Simulation summary

orthorhombic B3PAsSb (#44) (pressure: 3 GPa) was studied in DFT-HSE06, where its calculated band gap equals 1.19 eV.
Within vdW-DF2, HgZn3O4 (P-4m2) is found to have a calculated band gap of 0.00 eV.
Within GW (G0W0@r2SCAN), trigonal zinc hafnium nitride (ZnHfN2) (#156) (uniaxial strain ε = +3% along [0001]) is found to have a calculated band gap of 3.12 eV.
Within evGW@r2SCAN, monoclinic C2HgN2Te2 (#14) is found to have a calculated band gap of 3.85 eV.
Within DFT-PBEsol, tetragonal ZrHfN2O (#107) (uniaxial [110] strain of +1.5%, laterally clamped) is found to have a calculated band gap of 1.61 eV.
Within PBE0, BeInAlTeSe3 (P1) (at 3 GPa) is found to have a calculated band gap of 2.94 eV.
Within HSE12s, orthorhombic Al3BSb2As2 (#38) is found to have a calculated band gap of 0.17 eV.
tetragonal In4SbPBi2 (#82) (+2% isotropic strain within the (001) plane) was studied in DFT-HSE06, where its calculated band gap equals 0.00 eV.
orthorhombic Al2Ga2As3Sb (#35) (uniaxial strain ε = +1% along [010]) was studied in PBEsol+D3(BJ), where its calculated band gap equals 0.34 eV.
Within DFT-HSE06, tetragonal Au-Pt-In compound Au2PtIn (#139) is found to have a calculated band gap of 0.00 eV.
tetragonal titanium gallium antimonide (TiGaSb) (#129) was studied in PBEsol+DMFT, where its calculated band gap equals 0.00 eV.
zinc blende beryllium sulfide (+3% isotropic strain within the (001) plane) was studied in DFT-HSE06, where its calculated band gap equals 3.80 eV. Experimentally, unstrained BeS (F-43m) has a band gap of 5.5 eV.
Sr2FeO2F2 (I4/mmm) (-3.6% uniaxial strain along [110]) was studied in DFT-r2SCAN, where its calculated band gap equals 0.00 eV.
Within mTASK, monoclinic GaAlIn2P2Sb2 (#8) (-2.4% isotropic strain within the (010) plane) is found to have a calculated band gap of 1.57 eV.
ZrAgGa (I4mm) was studied in DFT-HSE06, where its calculated band gap equals 0.00 eV.
cubic Cu-Al compound CuAl (#221) was studied in WC, where its calculated band gap equals 0.00 eV. In experiments on CuAl (body-centered orthorhombic), the band gap is 0 eV (metallic, no gap).
Within BEEF-vdW, Sr2LuPO6 (Fm-3m) (started as Fm-3m) is found to have a calculated band gap of 4.69 eV.
orthorhombic Mg-Pt-Pd-Ga compound MgPtPdGa (#47) was studied in DFT-PBEsol, where its calculated band gap equals 0.00 eV.
orthorhombic MoC (molybdenum monocarbide) (#63) (pressure: 12 GPa) was studied in r2SCAN+SOC, where its calculated band gap equals 0.00 eV. In the lab, MoC (phase not stated) at ambient pressure shows a band gap of 0 eV (a metal, no gap).
trigonal Al3Ga2InSe3S3 (#157) was studied in HSE06+D3, where its calculated band gap equals 2.26 eV.
Within rev-vdW-DF2, tetragonal HfZrGe2Sb2 (#99) is found to have a calculated band gap of 0.00 eV.
Within SCAN+rVV10, orthorhombic Ge5Si2C (#35) (pressure: 8 GPa) is found to have a calculated band gap of 0.00 eV.
rhombohedral rubidium sodium phosphide (RbNa2P) (#166) (fixed RbNa2As cell) was studied in CAM-B3LYP, where its calculated band gap equals 3.05 eV.
rhombohedral Sr-Ca-Cu-Ga compound SrCaCuGa (#160) was studied in r2SCAN+rVV10, where its calculated band gap equals 0.00 eV.